Computed values

According to r2SCAN ΔSCF on r2SCAN+rVV10 geometries, a C atom (in C9H17N2Zr; bonded to H, 2 C and Zr; one of 5 alike) of reacted ZrCp(NMe2)3 (split into C9H17N2Zr (on O) and C2H6N (on Si)) on dehydrated a-SiO2 surface carrying free OH groups (1.4 per nm²) alongside strained, exposed Si atoms (surface coverage 0.69 nm⁻²) (remark: not checked against measurements; one small patch, and a learned potential made the glass; the surface is metastable, as it has a lower form; other products may be lower) has a core-level C 1s binding-energy shift (relative to C bonded to H, 2 C and Zr in gaseous ZrCp(NMe2)3) of 0.01 eV, an initial-state part of the C 1s shift (relative to C bonded to H, 2 C and Zr in gaseous ZrCp(NMe2)3) of 0.62 eV and a final-state (screening) part of the C 1s shift (relative to C bonded to H, 2 C and Zr in gaseous ZrCp(NMe2)3) of -0.61 eV.